First-principles data

According to r2SCAN+rVV10, initially bare monoclinic ZrO2(-111), after adsorbing 10.5 HBr per nm² (1.33 nm² cell) (remark: a rebuilt layer, which a real surface needn't reach; from a provisional projection) has a pre-modification mean ICOHP of the back bonds to O that survive, at surface Zr that becomes bonded to 1 added Br of -4.35 eV and a bond-averaged ICOHP for intact back bonds from surface Zr with 1 added Br to neighboring O, after modification of -4.13 eV.
According to r2SCAN+rVV10, bare m-HfO2(001) + 8.5 HBr(ads)/nm² in a rearranged geometry (periodic surface cell, 1.05 nm² in area) (remark: a rebuilt layer, which a real surface needn't reach; from a provisional projection) has an initial mean ICOHP of the Hf–O back bonds that survive modification, for surface Hf that ends up lifted and bonded to 5 added Br of -7.50 eV and an avg. intact Hf-O back-bond ICOHP (after modification, lifted surface Hf bonded to 5 added Br) of -4.18 eV.